At the r2SCAN+rVV10 + harmonic transition-state theory on rescaled rev-vdW-DF2 geometries and vibrations level, C diffusion into the Ir(100) surface (1.7 C atoms/nm², from its most stable site up to 2.15 Å deep to that 2.15 to 4.3 Å deep) (remark: the real surface reconstructs, unlike this one) shows a log10 of the rate constant in s⁻¹ (200 °C) of -7.6, a log10 of the rate constant in s⁻¹ (300 °C) of -4.0 and a log10 of the rate constant in s⁻¹ (400 °C) of -1.5. According to transition-state theory on r2SCAN-D4//PBE0-D3(BJ) with Lindemann falloff, the gas-phase reaction Ti(N(CH3)2)2Cl2 → TiH(N(CH3)2)Cl2 + CH3NCH2 (remark: the same calculation in ωB97M-V missed its lab check on main-group rates; the saddle lies below the separated products) has a log10 of the rate constant in s⁻¹ (300 °C, in 100 Pa of N2) of -6.2. According to BEEF-vdW + harmonic transition-state theory on rescaled rev-vdW-DF2 geometries and vibrations, C migration toward the Co/Si-terminated (110) face of CoSi2 from just beneath it (1.2 C atoms/nm², from its most stable site 2.15 to 4.3 Å deep to that up to 2.15 Å deep) (remark: not checked against measurements; metastable, as a structure with a displaced host atom lies lower; a lower route may have been missed; a lower minimum on the inner side makes the barrier from there higher) has a log10 of the rate constant in s⁻¹ (200 °C) of 8.6, a log10 of the rate constant in s⁻¹ (300 °C) of 9.4 and a log10 of the rate constant in s⁻¹ (400 °C) of 10.0. At the transition-state theory on r2SCAN+rVV10 level, the reaction Si-N + H2 → Si-H + H-N of one molecule with one Si-N bond in silicon-rich hydrogenated amorphous silicon nitride (SiN:H) with 13% H (modelled as Si52N56H16) (at one 1.79 Å bond picked for a low transition state, with the attacked Si bonded to 2 N and 2 Si, and the leaving N to 3 Si at angles of 112° and 115° to the bond) (remark: not checked against measurements; the glass is a bond-switching model; may be several orders of magnitude too high; the attacked bond doesn't fully break; no tunnelling or back reaction) shows a log10 of the rate constant in s⁻¹ (once the molecule is beside the bond, 25 °C) of -5.5 and a log10 of the rate per bond in s⁻¹ (in equilibrium with the gas at 1 bar, 25 °C) of -16.1. According to transition-state theory on ωB97M(2)//PBE0-D3(BJ) with Lindemann falloff, the gas-phase reaction Al(C2H5)2(dmap) → AlH(C2H5)(dmap) + C2H4 (dmap: 1-dimethylamino-2-propoxide) (remark: the same calculation in ωB97M-V missed its lab check on main-group rates) has a log10 of the rate constant in s⁻¹ (300 °C, in 100 Pa of N2) of -6.4. At the transition-state theory on r2SCAN+rVV10 level, the reaction B-N + HF → B-F + H-N of one molecule with one B-N bond in amorphous Si28B24N54C8H10 cell representing SiBCN with 8 at.% H (at one 1.43 Å bond picked as typical, with the attacked B bonded to 3 N, and the leaving N to 3 B at angles of 111° and 123° to the bond) (remark: not checked against measurements; the glass is a bond-switching model; this glass's gap and easiest reactions may be those of defects; the attacked bond doesn't fully break; no tunnelling or back reaction) shows a log10 of the rate constant in s⁻¹ (once the molecule is beside the bond, 400 °C) of 1.6, a log10 of the rate per bond in s⁻¹ (in equilibrium with the gas at 1 bar, 400 °C) of 1.0, a log10 of the rate constant in s⁻¹ (once the molecule is beside the bond, 900 °C) of 6.1 and a log10 of the rate per bond in s⁻¹ (in equilibrium with the gas at 1 bar, 900 °C) of 3.1. At the transition-state theory on r2SCAN+rVV10 level, the reaction Si-CH3 + H2S → Si-SH + CH4 of one molecule with one Si-CH3 bond in non-crystalline SiCN hydrogenated to 39 at.% H (cell formula Si36N22C28H54) (at one 1.88 Å bond picked for a low transition state, with the attacked Si bonded to 1 N and 3 C, and the leaving C to 3 H and 1 Si at angles of 106°, 112° and 116° to the bond) (remark: not checked against measurements; the glass is a bond-switching model; may be several orders of magnitude too high; no tunnelling or back reaction) shows a log10 of the rate constant in s⁻¹ (once the molecule is beside the bond, 25 °C) of -21.1 and a log10 of the rate per bond in s⁻¹ (in equilibrium with the gas at 1 bar, 25 °C) of -21.8. At the transition-state theory on CCSD(T)//PBE0-D3(BJ) with Lindemann falloff level, the gas-phase reaction CF2CCHC(CF2)OH → CF2CCCCF2 + H2O (remark: the same calculation in ωB97M-V missed its lab check on main-group rates) shows a log10 of the rate constant in s⁻¹ (300 °C, in 100 Pa of N2) of -17.8.